TiSi2 (space group Cmcm), Ar migration by the interstitial mechanism, on the way Ar takes a site of Si and pushes that atom out; r²SCAN (remark: not checked against measurements; the lowest interstitial has a host atom off its site, which may take a high barrier to reach; the small cell strains the interstitial, raising its energy; the small cell strains the saddle, raising its energy; one hop wasn't confirmed by a DFT saddle, so a barrier may be higher; a lower path may have been missed; reaching this path from the most stable site may cost more); diffusion barrier along [001] without ZPE correction: 0.90 eV; migration energy Em along [001] including zero-point energy: 0.88 eV
NTi2 (space group P42/mnm, No. 136), diffusion of interstitial I; r²SCAN (remark: not checked against measurements; the lowest interstitial has a host atom off its site, which may take a high barrier to reach; in the undisturbed crystal it would dissolve less, bind to vacancies more strongly and perhaps move faster; the small cell strains the interstitial, raising its energy; the small cell strains the saddle, raising its energy; reaching this path from the most stable site may cost more); diffusion barrier along [001] without ZPE correction: 0.53 eV; migration energy Em along [001] including zero-point energy: 0.52 eV